Calculated properties

crystal	symmetry	system	method	remark	result	measured
C6H8Br2N2Ni	P2/c, no. 13	keeping the C6H8Cl2N2Ni lattice	SOGGA	doubtful	hole mass (harmonic mean over directions) 2.352 m_e	-
C12H4I4Se2S4	P-1, no. 2	-	HSE06+D3(BJ)	doubtful: the gap is so narrow that the bands may be inverted	hole mass (harmonic mean over directions) 0.885 m_e	-
MgRbK3P2	R3m, no. 160	keeping the K3RbCdP2 lattice	PBEsol	-	hole mass (harmonic mean over directions) 2.243 m_e	-
Pb2MnWO6	C2/m	-	r²SCAN	doubtful	hole mass (harmonic mean over directions) 0.858 m_e	-
C10H4Br4N2	Cc, no. 9	under 6 GPa pressure	r2SCAN-L	doubtful	hole mass (harmonic mean over directions) 2.260 m_e	-
Al15La3Si5O37	Cc, no. 9	-	r2SCAN+D3(BJ)	doubtful: the cell isn't fully relaxed	hole mass (harmonic mean over directions) 7.938 m_e	-
ordered Li2Si0.5Ge0.5S3	P1, no. 1	-	r²SCAN	doubtful	hole mass (harmonic mean over directions) 2.037 m_e	-
ZnAg2SiSe2Te2	C2, no. 5	+1% strain applied along the [100] axis	r²SCAN	doubtful	hole mass (harmonic mean over directions) 0.272 m_e	-
Na2SiS3	Cmc21	-	mBJ	-	hole mass (harmonic mean over directions) 1.758 m_e	-
H4MnAs3NS6	R3, no. 146	under biaxial strain of +1.5% in the (0001) plane	r2SCAN+rVV10	-	hole mass (harmonic mean over directions) 1.958 m_e; largest spin moment on one atom 4.434 μB; energy relative to the unstrained cell 1.884 meV/atom; mean in-plane stress, positive in tension 1.101 GPa	-
MgSn2O3	Pmn2_1, no. 31	-	MVS	-	hole mass (harmonic mean over directions) 0.464 m_e; median energy of the optical transitions 4.104 eV	-
ScYGe2O7	C2, no. 5	-	revTPSS	-	hole mass (harmonic mean over directions) 1.784 m_e	-
Lu2S3	R-3m	+1% biaxial strain in the (0001) plane	r2SCAN+D3(BJ)	-	hole mass (harmonic mean over directions) 0.811 m_e; energy relative to the unstrained cell 1.615 meV/atom; mean in-plane stress, positive in tension 1.307 GPa	-
RhLaH6	R-3m, no. 166	-	optB86b-vdW	-	hole mass (harmonic mean over directions) 0.427 m_e	-
Sc3Ga2Al2N7	R3m	+1.2% uniaxial strain along [11-20]	PBEsol	-	hole mass (harmonic mean over directions) 0.562 m_e; energy relative to the unstrained cell 1.649 meV/atom; uniaxial stress, positive in tension 4.422 GPa	-
ZnO	-	under biaxial strain of +1.2% in the (10-10) plane	r²SCAN	-	hole mass (harmonic mean over directions) 0.596 m_e; energy relative to the unstrained cell 2.062 meV/atom; mean in-plane stress, positive in tension 2.358 GPa	unstrained ZnO (wurtzite, P63mc): hole mass 0.59 m_e (single value)
SiC	P3m1, no. 156	-1% strain applied along the [1-100] axis	PBEsol	-	hole mass (harmonic mean over directions) 0.641 m_e; median energy of the optical transitions 7.221 eV; energy relative to the unstrained cell 1.534 meV/atom; uniaxial stress, positive in tension -4.694 GPa	unstrained SiC (6H, P63mc): hole mass 1 m_e
Al6BAs7	R3m	+2.25% biaxial strain in the (0001) plane, other dimensions held	PBEsol	doubtful: the gap is so narrow that the bands may be inverted	hole mass (harmonic mean over directions) 0.132 m_e	-
NbBiCa2O6	C2/m, no. 12	-2% strain applied along the [010] axis	mBEEF	-	hole mass (harmonic mean over directions) 0.515 m_e	-
Mg3ZnIn2P2N8	P1	-	r²SCAN	doubtful	hole mass (harmonic mean over directions) 1.326 m_e	-
ZnCsP	P-6m2, no. 187	-2.4% [1-100] uniaxial strain, lateral dimensions fixed	mTASK	doubtful	hole mass (harmonic mean over directions) 0.276 m_e	-
CS2	P42/mnm	at 2 GPa	HISS	doubtful	hole mass (harmonic mean over directions) 0.701 m_e	-
B8 MgTe	-	+1% strain applied along the [1-100] axis	r²SCAN	-	hole mass (harmonic mean over directions) 0.342 m_e; energy relative to the unstrained cell 0.533 meV/atom; uniaxial stress, positive in tension 0.657 GPa	-
Hg2PbSTe2	Imm2, no. 44	-	mBEEF	-	hole mass (harmonic mean over directions) 0.711 m_e	-